| Crystal | Space group | Functional | Energy of formation [eV per atom] |
|---|---|---|---|
| CaLaCoO4 | No. 123 | r2SCAN | -2.70 |